DFT results

Formula & Symmetry & Theory & Result & experiment \\
\hline
tetragonal Co$_2$ZrSi$_2$ & #139 & DFT-LDA & density of states within about 0.2 eV of the Fermi energy 0.517 states/eV per atom & - \\
galena (PbS) & Fm-3m & DFT-LDA & arithmetic mean of the Voigt and Reuss shear moduli 33.95 GPa; Hill-averaged Young's modulus 86.69 GPa; c$_{11}$ 159.1 GPa; c$_{12}$ 17.60 GPa; c$_{44}$ 19.74 GPa; Hill-averaged Poisson ratio 0.277 & shear modulus 32.6 GPa (galena, isotropic mean value for mineral), Young's modulus 70.2 GPa (300 K, ultrasonic pulse-echo), C11 127 GPa (rock salt, 300 K), C12 28.9 GPa (galena, 298 K), C44 25 GPa (galena, single crystal, 298 K), Poisson's ratio 0.27 (polycrystal) \\
Mg3CuAg4 & C222 & PET-OMAD-S (machine-learned potential) & arithmetic mean of the Voigt and Reuss shear moduli 28.27 GPa; Hill-averaged Young's modulus 75.90 GPa; maximum zone-centre phonon frequency ω$_{max}$ of the modelled cell 298.1 1/cm; mixing energy relative to Mg$_3$Cu$_5$ and Mg$_3$Ag$_5$ in the C222 structure 12.11 meV/atom; Hill-averaged Poisson ratio 0.342; longitudinal wave speed c$_L$ in a polycrystal 4.074 km s⁻¹ & - \\
monoclinic MnFeAl$_2$F$_{10}$ & #12 & r²SCAN+rVV10 & net spin moment 0.6 Bohr magnetons per atom & - \\